{"formula": "amorphous InGaZnO4", "case": "O atom (bonded to 3 In; 1.56 Å from the defect) at an O vacancy holding two H (charge +2; as one H on metal and a hydroxyl; the missing O was bonded to 1 In, 1 Ga and 1 Zn; nearest metals Zn at 1.9 Å, Ga at 2.0 Å, In at 2.5 Å, Ga at 2.7 Å and Ga at 3.1 Å)", "xc": "DFT-r2SCAN", "remark": "such values missed their lab check; a learned potential made the glass; the sign means little, as η is near 1", "¹⁷O quadrupole coupling constant (C_Q) [MHz]": -1.53, "ηQ": 0.93}